Computed values

- PdCo4Mn (space group P2/m, No. 10), (110) face, 8.9 Å thick layer: r2SCAN meta-GGA surface energy 2.04 J/m²
- In5Rh2 (space group C2/m, No. 12), (001) face, 14.3 Å thick layer: r2SCAN meta-GGA surface energy 0.97 J/m²